Calculated properties

revTPSS predicts that BaSr2V2O8 (R3m) (remark: doubtful) has a hole effective mass (harmonic mean over directions) of 2.243 m_0.

GGA-PBEsol gives Sn3Hg5Se8 (R-3m) (remark: without LO-TO splitting) a highest Γ-point phonon frequency of 155 1/cm.

PET-MAD-S 1.6 (machine-learned potential) predicts that CoPdO2 delafossite (+2.4% shear strain between [11-20] and [1-100]) has a ΔE vs. the undeformed cell of 1.947 meV atom⁻¹ and a shear stress of 2.519 GPa.

PET-OMat-S (machine-learned potential) gives NiIrSc2 (Cmmm) an average volume per atom of 16.4 A^3/atom.